Crystal; Space group; Theory; Calculated band gap [eV]
LiY(CN2)2; Pbcn; HSE06 hybrid DFT; 4.69
Mg2CdTe3; Cc; DD-RSH-CAM with spin-orbit coupling; 3.01
MgZn4Se5; Pmn2_1; HSE06 hybrid DFT; 2.35
Sr15Ta8MoO24N8; P1; HSE06 hybrid DFT; 1.53
MgInF5; C2/c; HSE06 hybrid DFT; 7.07
SrCaTeSe; P4/nmm; HSE06 hybrid DFT; 2.43
SrY2Ga2O7; I4/mmm; DD-RSH-CAM with spin-orbit coupling; 4.46
CrTa16Mo7O48; P-1; r2SCAN+U; 0.53
Bi3SbS6; Pc; an optimally tuned hybrid with spin-orbit coupling; 1.40
K3TlNbO3F3; Aem2; r2SCAN+rVV10; 2.15
RbB4CN3; C2/c; HSE06 hybrid DFT; 2.20
Ba3Sn2As4; P21/c; r2SCAN+rVV10; 0.98
Cs2MgGeSe4; I-42m; HSE06+D3; 3.00
Se33S4; C2; HSE06 hybrid DFT; 1.68
Lu2Ti2O5Se2; Cmmm; HSE06 hybrid DFT; 1.41
Lu2Te3; C2/m; HSE06 hybrid DFT; 1.28
PdSiSe; Pca21; r2SCANh; 0.58
Hg8AlSbSi2Te16; P-4; HSE06 hybrid DFT; 0.34
Os2GeSi; P2_1; TASK; 0.51
Ca4Au2Se3; P-3m1; DD-r2SCANH with spin-orbit coupling; 1.37
Ba4SrH4(CN2)3; P4/mbm; HSE06 hybrid DFT; 3.30
Ti8Sn15TeO48; Cm; HSE06 hybrid DFT; 2.16
BaPdS; Cmcm; HSE06 hybrid DFT; 0.78
Cd7InP16; P1; r2SCANh; 1.07